* CaTaO2N [Pmc21], at 600 K: DFT-r2SCAN lattice thermal conductivity 2.5 W/(m K), isotopically pure lattice thermal conductivity 2.5 W/(m K), lattice thermal conductivity in 100 nm grains 2.3 W/(m K), lattice thermal diffusivity 0.80 mm²/s, isochoric heat capacity 3.14 MJ/(m³ K), heat capacity weighted anharmonic linewidth percent of frequency 5.8
* Zn$_{3}$BeTe$_{4}$ [No. 215]: DFT-r2SCAN (remark: signs depend on the cell's orientation) second-harmonic coefficient (d14) 35.0 pm/V
* Cs2TlInBr6 [Fm-3m]: r2SCAN+rVV10 (remark: has imaginary modes) most imaginary phonon frequency -24 cm-1, highest phonon frequency 207 cm-1, highest longitudinal phonon frequency at gamma 205 cm-1
* AgGe$_{2}$As$_{3}$ [No. 9], T/K = 600: DFT-r2SCAN (remark: metallic, and in good metals electrons carry most of the heat; the lattice part leaves out scattering by electrons, so may be too high) lattice thermal conductivity 1.9 W/(m K), isotopically pure lattice thermal conductivity 1.9 W/(m K), lattice thermal conductivity in 100 nm grains 1.2 W/(m K), lattice thermal diffusivity 1.1 mm²/s, isochoric heat capacity 1.71 MJ/(m³ K), heat capacity weighted anharmonic linewidth percent of frequency 3.8
* Na$_{2}$VOF$_{4}$ [No. 15], T/K = 300: r2SCAN+U frequency below which heat is carried in 100 nm grains (50%) 49 cm-1, frequency below which heat is carried in 100 nm grains (90%) 227 cm-1
* aluminum oxychloride [No. 59]: r2SCAN+rVV10 and r2SCAN mean longitudinal polar phonon 75 meV
* AgNiAuO$_{4}$ [No. 74], T/K = 300: r2SCAN+U lattice thermal conductivity 2.3 W/(m K), isotopically pure lattice thermal conductivity 2.3 W/(m K), lattice thermal conductivity in 100 nm grains 1.8 W/(m K), lattice thermal diffusivity 0.85 mm²/s, isochoric heat capacity 2.73 MJ/(m³ K), heat capacity weighted anharmonic linewidth percent of frequency 6.3
* cesium neodymium tetraphosphate [No. 4]: DFT-r2SCAN electronic permittivity 2.44, ionic permittivity 3.81, refractive index 1.56, birefringence 0.006, reflectance below the gap 0.048, electronic polarisability 22.3 Å³ per formula unit
* TlErSe2 [R-3m], at 300 K: r2SCAN+rVV10 median free path (heat carriers) 10 nm, median speed (heat carriers) 1.5 km/s, median lifetime (heat carriers) 7.4 ps
* monoclinic cobalt diarsenide, T/K = 600: DFT-r2SCAN lattice thermal conductivity within one 100 nm grain (a) 8.7 W/(m K), lattice thermal conductivity within one 100 nm grain (b) 10 W/(m K), lattice thermal conductivity within one 100 nm grain (c) 9.4 W/(m K)
* Li$_{2}$CdZrF$_{8}$ [No. 82]: DFT-r2SCAN rms displacement along one axis at 0 K (Li) 0.084 Å, rms displacement along one axis at 0 K (Cd) 0.038 Å, rms displacement along one axis at 0 K (Zr) 0.035 Å, rms displacement along one axis at 0 K (F) 0.063 Å
* Au2TeS [Cm], T = 600 K: r2SCAN+rVV10 lattice thermal conductivity (a) 0.83 W/(m K), lattice thermal conductivity (b) 3.8 W/(m K), lattice thermal conductivity (c) 2.1 W/(m K)